1. low quartz (SiO$_{2}$), complex formed by an O-site vacancy and a C atom occupying a Si lattice site, charge +1, spin 1/2, about C1 symmetry, nucleus: O with 1 C at 1.27 Å and 1 Si at 1.70 Å, 3.95 Å from the atom with the most spin: HSE06 hybrid DFT (remark: this charge is never the stable one) isotropic part of the ¹⁷O hyperfine tensor -3.92 MHz, axial component of the ¹⁷O hyperfine tensor, (A∥ − A$_{iso}$)/2 -0.86 MHz, electric quadrupole interaction constant eQV_zz/h of O-17 -9.75 MHz, η 0.68, site spin magnetisation (Voronoi-cell integration) 0.015 electrons, p-projected spin magnetization within the atom's PAW sphere 0.003 electrons